r2SCAN+rVV10 gives the band of the bend of OH bonded to Hf and Si (2 modes per cell) at the reacting site after the step O-H* + HfCl4 → O-HfCl3* + HCl on 4H-SiC(0001) slab with one OH adsorbed on every first-layer Si atom (cell covering 1.0 square nanometres) (remark: an idealized termination; the product may have lower forms) a ν̃_harm of the band's lowest-wavenumber component of 1094 1/cm, a max. harmonic freq. in the band of 1128 1/cm, a harmonic IR band position for out-of-plane polarization of 1121 1/cm and an IR frequency in the harmonic approximation, with the E-field along the surface of 1113 1/cm.
rev-vdW-DF2 gives the reaction C2H2* → CHC* + H* on Al/Ir-terminated IrAl(110) precovered with 15.6 Al per nm² (1.02 nm² cell) a length of the breaking C-H bond in the transition state of 1.70 Å, a modulus of the imaginary harmonic frequency of the transition structure on a rigid slab of 844 1/cm and a change in forward activation energy on including zero-point energy of -0.17 eV.